Calculated properties

Task: estimate the LDA on r2SCAN+rVV10 geometries result for a shorted capacitor of tetragonal (P4mm) BaTiO3 (001) between TiN(001) electrodes (16 cation planes thick, ending in TiO2 below and BaO above, rock-salt TiN strained to fit the film, abrupt single-domain model) (remark: not checked against measurements; the electrode is strained by up to 6.1%; carriers spilled into the film in r2SCAN+rVV10, so barriers and fields reflect a pinned band edge, not the interface; rough, as the potential in the film isn't linear).
Answer: ferroelectric modulation of the two-interface mean electron barrier (P↑ minus P↓) 0.17 eV

Task: estimate the rev-vdW-DF2 result for the elementary step CH3C(O)NCH2* + O* → CH3C(O)NCH* + OH* on Ir(111) (remark: not checked against measurements).
Answer: reaction energy E_rxn, non-interacting separate adsorbates 0.47 eV

Task: estimate the r2SCAN+rVV10 result for the reaction Si-F + NH3 → Si-NH2 + HF of one molecule with one Si-F bond in fluorosilicate glass (SiOF) with 7% F (modelled as Si36F8O68) (at one 1.58 Å bond picked as typical, with the attacked Si bonded to F at 1.58, O at 1.61, O at 1.61 and O at 1.61 Å, and the leaving F to 1 Si) (remark: not checked against measurements; the glass is a bond-switching model).
Answer: reactant complex energy with respect to the isolated molecule and the empty glass -0.55 eV

Q: What does PBE0-D3(BJ)//ωB97X-D3(BJ) give for the gas-phase dissociative electron attachment e⁻ + SiMeI → SiMe⁻ + I (remark: not checked against measurements)?
A: The 0 K thermochemical threshold energy is 2.21 eV.

Task: estimate the a mean-field microkinetic model on rev-vdW-DF2 (worse than guessing on published processes) result for thermal ALD of Rh on Rh(211) using CpRh(C2H4)2 followed by NH3 (doses: 10 Pa for 2 s then 100 Pa for 10 s, with 5 s purges) (remark: this model missed its lab check; every site acts as a step edge in the model; the precursor already loosens a ligand as it lands; the model has no sink for the precursor's carbon, so any that stays limits growth; rests on which adsorbates are assumed to crowd each other; the precursor may go on decomposing, so the real window may end far lower; the film may be impure).
Answer: bottom of the ALD process temperature window, scan of 50–400 °C 350 °C

Task: estimate the rev-vdW-DF2 result for W(NtBu)2(NMe2)2 adsorbed on Ru(0001), with a quarter layer of O in hcp hollows (2×2) (not dissociated, surface concentration 0.57E14 cm-2).
Answer: shortest W(adsorbate)-Ru(surface) bond length 2.67 Å

Task: estimate the r2SCAN+rVV10 result for vacancy-compensated Lu-doped Pca2₁ Hf0.5Zr0.5O2, Lu on 6.25% of cation sites and vacancies on 1.56% of O sites ((111) film, εxx = εyy = +2%, single SQS cell (Hf15Zr15Lu2O63)) (remark: not checked against measurements).
Answer: lattice constant a 5.297 Å, lattice parameter b 5.092 Å and c 5.121 Å

Q: What does r2SCAN+rVV10 give for HCOOH/a-SiO2 with 4.1 surface Si-CH3 groups per nm² (not dissociated, surface concentration 0.69E14 cm-2) (remark: one small patch, and a learned potential made the glass; at best metastable, as a reacted form is lower in r2SCAN+rVV10)?
A: The surface deformation energy is 0.03 eV, the energy cost of distorting the adsorbate from its free geometry to its adsorbed geometry is 0.02 eV, the interaction energy between the deformed adsorbate and the deformed surface is -0.60 eV, the nonlocal dispersion component of E_ads is -0.27 eV, the adsorption ΔZPE is 0.04 eV and the highest harmonic ν̃ of the adsorbate is 3554 1/cm.